Calculated properties

According to GGA-PBE, rhombohedral In₂Ga₂Sb₃P [R3m] has a density of states at the Fermi level of 0.115 states/eV per atom.